DFT results

ordered Ga0.25Al0.75P [#215], lead-for-gallium substitution, chemically ordered alloy; HSE06; distance from the Pb atom to its nearest neighbour, P (charge +1): 2.55 Å; displacement of the Pb atom from the lattice site (charge +1): 0.00 Å; distance from the Pb atom to its nearest neighbour, P (charge -1): 2.73 Å; displacement of the Pb atom from the lattice site (charge -1): 0.03 Å